Computed values

Q: What does HSE06 give for spinel magnesium orthogermanate?
A: The theoretical E_gap is 5.30 eV.
Experiment gives Mg2GeO4 (spinel, Fd-3m) an optical gap of 5.1 eV (film, spectroscopic ellipsometry).

Task: estimate the r2SCAN result for a (110)-oriented surface of cubic Nb2VMo [F-43m] (6.7 Å slab).
Answer: theoretical E_gap 0.00 eV

Q: What does HSE12+SOC give for the (100) surface of Hf2IrSi2 [Immm] (5.6 Å film)?
A: The theoretical E_gap is 0.00 eV.

Task: estimate the HSE12s result for a (11-20)-oriented surface of rhombohedral RbBrF2 [R-3m] (9.1 Å slab).
Answer: theoretical E_gap 4.97 eV

Task: estimate the HSE06 result for a (010)-oriented surface of monoclinic Fe2PtNi4 [Cm] (5.1 Å slab).
Answer: theoretical E_gap 0.00 eV

Q: What does HSE06+D3(BJ) give for monoclinic ZrSeTe [P21/m] (remark: doubtful)?
A: The theoretical E_gap is 0.21 eV.

Task: estimate the HSE06 result for a (10-11)-oriented surface of rhombohedral Sc4IrCo2 [R-3m] (11.2 Å slab).
Answer: theoretical E_gap 0.00 eV

Q: What does HSE06 give for the (101) surface of Rh5AgIn4 [P4/mmm] (9.4 Å film)?
A: The theoretical E_gap is 0.00 eV.